Mg$_{2}$SeTe(11$\bar{2}$0) slab (R3m, #160), 10.9 Å film by HSE06 → calculated bandgap 3.14 eV
Y$_{3}$Ni$_{2}$Si$_{2}$(100) slab (Immm, #71), 8.0 Å film by r2SCAN+rVV10 → calculated bandgap 0.00 eV
AcLaS$_{4}$, (010)-oriented film, about 8 Å thick (on the ordered crystal's own axes), with Y for the outermost Ac by HSE06 → calculated bandgap 2.19 eV
Ti$_{4}$MoN$_{4}$(101) slab (I4/m, #87), 10.7 Å film by HSE06 → calculated bandgap 0.00 eV
MnAu2Zn (Fm-3m), (110) surface, 8.9 Å film by HSE06 → calculated bandgap 0.00 eV
Li$_{4}$ZnN$_{2}$(11$\bar{2}$0) slab (R$\bar{3}$m, #166), 5.4 Å film by HSEsol → calculated bandgap 1.99 eV
Sc2NiAl (P4/mmm), (110) surface, 11.3 Å film by mBEEF → calculated bandgap 0.00 eV
Tl$_{3}$SeF (P2$_{1}$/m, #11) by HSEsol → calculated bandgap 0.71 eV
SrPb$_{4}$Se$_{5}$ (Immm, #71) by HSE06 → calculated bandgap 1.40 eV
As$_{7}$P (P1, #1) by HSE06+D3(BJ) → calculated bandgap 0.32 eV
RbInSeS (P2/m, #10) by PBEsol → calculated bandgap 1.33 eV
Cu3Sn (Pm-3m), (111) surface, 6.6 Å film by rMS-RPBEl → calculated bandgap 0.00 eV; vs expt.: bulk Cu3Sn (phase not stated): band gap 0 eV (a metal, no gap)